Na3Li2Co3N3 (P-62m) by r2SCAN -> formation energy from the elements -0.22 eV per atom
K2RuCl4F2 (C2/m, No. 12) by r2SCAN -> formation energy from the elements -1.84 eV per atom
Y3Co2 (Cmmm) by r2SCAN -> formation energy from the elements -0.05 eV per atom
Zr6ZnO (P-1, No. 2) by r2SCAN -> formation energy from the elements -0.76 eV per atom